1. Ruddlesden–Popper bilayer strontium ruthenate (I4/mmm), uniaxial strain ∥ [100]: +2%: DFT-PBE (remark: doubtful) strain energy per atom 3.863 meV per atom